a-InGaZnO4 at a low density of 5.24 g/cm³, Ga atom (bonded to 4 O at 1.79 to 1.86 Å), pristine structure from quench run 5 by LAK on r2SCAN geometries (remark: such values missed their lab check; a learned potential made the glass) → C_Q(⁷¹Ga) 14.7 MHz